First-principles data

SrCuBi (space group #194), Co on the Cu site (Co_Cu), 1 of 8 replaced | vdW-DF2 | substitution energy: 1.1 eV
Ti2Pt2GaSb (space group I-42d), (110) surface, 10.7 Å film | PET-OMat-S+D3(BJ) (machine-learned potential) | surface energy: 2.1 J/m2
(100) YCu2Si2 surface (space group #139), t_film = 7.9 Å | r2SCAN+SOC | surface energy: 1.8 J/m2
(100) Mn2Fe5Al surface (space group #139), t_film = 3.9 Å | r2SCAN | magnetic moment: 2.7 μB/atom
NaH3O2 (space group Pbca), neutral H vacancy (site 3 of 3), 48-atom cell, from the pure elements | HSE06+D3(BJ) (remark: doubtful: it includes the strain energy of another functional's geometry) | formation energy: 3.3 eV
(010) Sc5GaN6 surface (space group #12), t_film = 14.1 Å | vdW-DF3-opt2 | electron affinity: 3.2 eV
RbPS3 (space group #71), Sn on the P site (Sn_P), 1 of 8 replaced | LDA | computed widest gap near the Fermi level: 1.578 eV | computed gap between filled and empty levels: 0.000 eV
(101) ScCuOS surface (space group #129), t_film = 13.2 Å | MACE-MPA-0+D3(BJ) (machine-learned potential) | surface energy: 1.1 J/m2